DFT results

Crystal; Space group; System; Method; Remark; Result
Ru2Ir2Co; R3m; -; PBEsol+DMFT; -; "long-time d-shell moment in the paramagnet (maximum over sites) 0.580 μ_B; max. instantaneous d moment 1.585 μ_B; mass enhancement m*/m 1.454"
In5GaTeSe5; Cm; free-standing 2D crystal, 1 layer thick; DFT-LDA; doubtful: it includes the strain energy of another functional's geometry; formation energy per atom -0.42 eV/atom
Cu2Ti3O8; C2/m; neutral Li interstitial, 26-atom cell, from the pure elements; r2SCAN meta-GGA; not the ground state; defect formation energy -2.93 eV
Li2BaGeO4; I-42m; -; DFT (PBEsol); -; effective mass of electrons 0.45 m_0
SrZn4Si3; P4/mmm; neutral interstitial Zn, 32-atom supercell; r2SCAN meta-GGA; -; maximum change in position of a host atom 0.074 Å
(101)-oriented Hf3Mn2Ir surface; P4/mmm; slab thickness = 12.0 Å; HSE06 hybrid DFT; -; magnetic moment per atom 0.40 μ_B/atom
Bi2Pd; Fm-3m; neutral Bi vacancy, 24-atom supercell; SCAN; -; mean density of states in a window of roughly ±0.4 eV centred on E_F 0.443 states/eV per atom
(100)-oriented HfTi2C3 surface; I4/mmm; slab thickness = 9.4 Å; MACE-MPA-0 (machine-learned potential); -; surface energy 3.20 J m-2
Y2Ni4AlSi3; P-4m2; neutral Al on the Y site, 30-atom supercell; HSE06 hybrid DFT; -; mean density of states in a window of roughly ±0.4 eV centred on E_F 0.411 states/eV per atom
TaW2Mo; Immm; (010) surface, 4.5 Å film; HSE06 hybrid DFT; doubtful: it includes the strain energy of another functional's geometry; surface energy 3.38 J m-2
orthorhombic silver aluminum oxide; -; Br substitutional on O (2-fold site), 1-in-16 replacement; DFT (PBEsol); -; energy of substitution 3.04 eV
ordered InP0.5Sb0.5; P1; Bi substitutional on Sb (site 2 of 2), 1-in-9 replacement; r2SCAN+SOC; doubtful: it includes the strain energy of another functional's geometry; energy of substitution 0.47 eV